First-principles data

Task: estimate the r²SCAN result for ordered KCd0.5Zn0.5F3 (space group P4/mmm, no. 123).
Answer: shear modulus μ 30 GPa and Young's modulus (Y) 78 GPa